Computed values

We ran SevenNet-0 (machine-learned potential) on Mn<sub>2</sub>Ge (space group P6<sub>3</sub>/mmc) and found that its mean atomic volume is 13 Å³ per atom.

We ran SevenNet-l3i5 (machine-learned potential) on In<sub>2</sub>Ga<sub>2</sub>ZnCuO<sub>8</sub> (space group Pm) and found that its formation energy from the elements is -1.5 eV/atom.

We ran r2SCAN+D3(BJ) on the Ba<sub>2</sub>Au<sub>2</sub>Sn (100) surface (space group Immm) (9.5 Å film) (remark: doubtful) and found that its DOS within ~0.2 eV of E<sub>F</sub> is 0.481 states/eV per atom.

When a neutral Se vacancy in a sheet of HfSeHBr (36-atom cell) is calculated with WC (remark: doubtful), the E<sub>vac</sub> − E<sub>VBM</sub> is 5.1 eV.